We ran r2SCAN+D3(BJ) on triclinic ZrSnS2Se2 (P-1) and found that its volume per atom is 24.7 Å³ per atom.
We ran GGA-PBEsol on the (100) surface of tetragonal In3Sc2 (P4/m) (film 17.7 angstroms in thickness) and found that its electronic DOS in a window of about ±0.2 eV centered on the Fermi energy is 0.772 states/eV per atom.
We ran r²SCAN on the (001) surface of YZn3 (Pnma) (14.9 Å film) and found that its surface energy σ is 1.28 J m-2.
We ran r²SCAN on monoclinic Mo2TiSi5Ge (C2) and found that its average bond length from Ge to its 10 closest atoms is 2.657 Å and its average bond length from Si to its 10 closest atoms is 2.645 Å.